Computed values

With HSE06 ΔSCF on r2SCAN+rVV10 geometries, we obtain for a surface Hf atom (bonded to 6 O, and to Br of the adsorbate; 2.0 Å below the adsorbate-free surface's top heavy atom) beside reacted HBr (split into Br (on Hf) and H (on O)) on hydroxylated monoclinic HfO2(-111), with 2.3 terminal OH and 2.3 bridging OH per nm² (coverage 0.76 per nm²) (remark: its lab check passed, but had no case like this; its calibration, in a metal, may not carry over; other products may be lower; less sure for a transition metal in a compound) a Hf 4f7/2 binding energy (referenced to the vacuum level of the adsorbate-free surface, calibrated to one measured line) of 21.47 eV.